3C-SiC [F-43m], Au on C's site, charge +3, no free-carrier scattering
functional: r²SCAN + T-matrix and Boltzmann transport
remark: this method missed its lab check on dopants that give free carriers; the defect's scattering is probably a little low
lattice thermal conductivity at 300 K for a defect concentration of 1 × 10¹⁷ cm⁻³: 502 W/mK
lattice thermal conductivity at 300 K for a defect concentration of 1 × 10¹⁸ cm⁻³: 483 W/mK
lattice thermal conductivity (LTC) with 1 × 10^19 defects/cm^3 at T = 300 K: 381 W/mK
lattice thermal conductivity (LTC) with 1 × 10^20 defects/cm^3 at T = 300 K: 160 W/mK

zinc-blende InP [F-43m], As on P's site, neutral
functional: HSE06 (partly with r²SCAN force constants) + T-matrix and Boltzmann transport
remark: the same calculation in r2SCAN missed its lab check
lattice thermal conductivity at 300 K for a defect concentration of 1 × 10¹⁷ cm⁻³: 71.7 W/mK
lattice thermal conductivity at 300 K for a defect concentration of 1 × 10¹⁸ cm⁻³: 71.2 W/mK
lattice thermal conductivity (LTC) with 1 × 10^19 defects/cm^3 at T = 300 K: 66.9 W/mK
lattice thermal conductivity (LTC) with 1 × 10^20 defects/cm^3 at T = 300 K: 48.3 W/mK
κ_lat(300 K) at a defect concentration of 1×10²¹ cm⁻³: 24.8 W/mK

cubic C (carbon) [Fd3̄m], interstitial Zn atom (Znᵢ), net charge +2 per defect, number density 1 x 10^20/cm^3, scattering by free charge carriers excluded
functional: HSE06 (partly with r²SCAN force constants) + T-matrix and Boltzmann transport
remark: the same calculation in r2SCAN missed its lab check on dopants that give free carriers; may not be converged in the phonon mesh; from a small supercell, whose images affect the defect strongly
phonon thermal conductivity at 300 K including only the defect's force-constant perturbation and not its mass: 478 W/mK

alpha-gallium nitride, N-site O (ON), net charge +1 per defect, number density 1 x 10^20/cm^3, scattering by free charge carriers excluded
functional: r²SCAN + T-matrix and Boltzmann transport
remark: this method missed its lab check on dopants that give free carriers; the defect's scattering is probably a little low
phonon thermal conductivity normal to the c-axis at 300 K: 198 W/mK
lattice thermal conductivity along the c axis at 300 K: 194 W/mK